DFT results

| crystal | space group | case | functional | remark | result |
|---|---|---|---|---|---|
| wurtzite GaN | P63mc | Cd on Ga's site next to a vacancy of N, charge 0, atom: Ga with 3 N at 1.93 to 1.94 Å, 2.0 Å from the defect | DFT (r2SCAN) | the vacancy's electrons may be shared out unevenly | Bader charge of Ga (ground state) 1.30 e; change in the Bader charge of Ga (from the perfect crystal) -0.31 e |
| Sn on Pd's site in amorphous Pd80Si20 | - | mean over sites | RPBE on r2SCAN geometries | the same calculation in r2SCAN missed its lab check; a learned potential made the glass; some hops differ from the host atom's; sites were chosen for an easy hop of the host's atom | activation energy of the vacancy hop relative to Pd's own (barrier difference less binding) -0.45 eV |
| diffusion of the interstitial H along the coincidence interface of tetragonal MoSi2(110) with Ti-terminated TiN(111) | - | 4:9 coincidence cell, rotation angle 0.1°, TiN strained by 0.9% and 0.6% | RPBE | the same calculation in r2SCAN missed its lab check; an idealized interface | migration barrier (along [-111]) 0.98 eV; migration barrier (in the plane, perpendicular to [-111]) 0.98 eV; migration barrier in the easiest direction minus the bulk's 0.62 eV; migration barrier in the easiest direction minus the bulk's, plus the segregation energy -0.60 eV |
| orthorhombic RhSi (rhodium monosilicide) | #62 | rhenium diffusing by the vacancy mechanism, Rh-substitutional, in a pair with V_Rh, axes chosen so that c > a > b, rich limits at Δμi = 0 or zero vacancy formation energy, whichever is reached first, without other compounds | optB86b-vdW on r2SCAN geometries | the same calculation in r2SCAN missed its lab check; diffusion in real samples may be far faster | activation energy of diffusion with equilibrium vacancies (Rh-rich) 5.39 eV; activation energy of diffusion with equilibrium vacancies (Si-rich) 3.82 eV |